According to LDA, the (001) face of tetragonal PdCu2 (I4/mmm) (8.9 Å film) (remark: doubtful) has a work function of 4.78 eV.
At the LDA level, the (110) face of tetragonal FePtCu2 (P4mm) (3.8 Å film) shows a work function of 5.19 eV.
At the HSE06 level, the (110) face of tetragonal AuAgIn (I4mm) (10.1 Å film) (remark: doubtful) shows a work function of 4.44 eV.
According to r2SCAN, the (110) face of tetragonal Sc5Ag4Al (P4/mmm) (7.2 Å film) has a work function of 3.65 eV.
At the LDA level, the (010) face of orthorhombic ScAlGe (Cmcm) (19.6 Å film) shows a work function of 3.20 eV.
At the HSE06 level, the (100) face of tetragonal Fe2PtNi (I-4m2) (3.7 Å film) (remark: doubtful) shows a work function of 4.10 eV.
According to r2SCAN+SOC, the (100) face of tetragonal AuSn5Sb4 (I4/mmm) (8.5 Å film) has a work function of 4.76 eV.
At the PBEsol level, the (110) face of cubic MgAg2In (Fm-3m) (7.0 Å film) shows a work function of 4.31 eV.
At the r2SCAN level, the (101) surface of Fe2Ir3Zn (P4/mmm) (10.4 Å film) (remark: doubtful) shows a work function of 4.51 eV.
At the WC level, the (100) face of tetragonal KRh2P2 (I4/mmm) (7.8 Å film) shows a work function of 4.16 eV.
According to PBEsol, the (001) face of monoclinic Mg4CuGa (C2/c) (4.8 Å film) has a work function of 3.51 eV.
According to vdW-DF3-opt2, the (100) surface of NbW2Mo4 (I4mm) (7.9 Å film) has a work function of 4.31 eV.
At the r2SCAN level, a (0001) film of V4Mo (about 9 Å thick ({111} on the underlying cubic axes), with Ta for the outermost V) shows a work function of 3.22 eV.
At the MS-B86bl level, the (100) face of tetragonal LaIr2Al2 (P4/nmm) (10.7 Å film) shows a work function of 3.81 eV.
At the PBEsol level, a (100)-oriented film of Ba3AuAg3 (about 11 Å thick (on the ordered crystal's own axes), with Cd for the outermost Ag) shows a work function of 2.49 eV.
At the HSE06 level, the (100) surface of V5Ge (Cmmm) (8.2 Å film) shows a work function of 4.89 eV.
According to HSE03, the (100) surface of V8Mo4Cr (C2/m) (8.5 Å film) has a work function of 3.89 eV.
According to r2SCAN, the (110) face of tetragonal ordered CoGe0.2Si0.8 (P4/m) (9.1 Å film) has a work function of 4.60 eV.
According to r2SCAN, the (101) face of tetragonal Nb2PdSi2 (P4/mbm) (12.7 Å film) has a work function of 3.90 eV.
According to HSE06, the (001) face of monoclinic Pd3Ag2Sn (P2/m) (20.8 Å film) has a work function of 4.68 eV.
According to vdW-DF3-opt2, the (110) surface of LiNbIrAl (F-43m) (4.3 Å film) has a work function of 4.06 eV.
According to PBEsol, the (110) face of tetragonal FePt2Zn (P4/mmm) (7.8 Å film) has a work function of 5.02 eV.
At the PBEsol level, arsenic replacing selenium (next to 1 Mo and 2 Ti) in a sheet of TiMoSe4 (4.17% As) shows a work function of 5.47 eV.
At the PBEsol level, a (110)-oriented film of ThAu2In (about 12 Å thick, with Ag for the outermost Au) shows a work function of 3.92 eV.
At the vdW-DF-cx level, a (010)-oriented film of SrLa5Ag6 (about 8 Å thick ({110} on the underlying cubic axes), with Mg for the outermost Ag) shows a work function of 2.97 eV.
At the LDA level, the (001) face of orthorhombic ScGe3 (Cmcm) (9.5 Å film) shows a work function of 4.32 eV.
At the PBEsol level, the (110) surface of LaRhGe (I41md) (7.6 Å film) shows a work function of 3.56 eV.
At the HSE06 level, the (100) surface of Ta2Sn (I4/mmm) (8.8 Å film) shows a work function of 4.00 eV.
At the HSE06 level, a (10-11)-oriented film of BaGa3 (about 7 Å thick, with Sn for the outermost Ga) shows a work function of 3.59 eV.
At the PBEsol level, the (110) face of tetragonal Y5Cu4Al (P4/mmm) (9.7 Å film) shows a work function of 3.34 eV.
At the r2SCAN level, the (010) face of orthorhombic La3Pd3Ge (Imm2) (8.6 Å film) shows a work function of 3.23 eV.
According to HSE06, the (101) face of tetragonal SrRhGa (P4/nmm) (3.7 Å film) has a work function of 3.17 eV.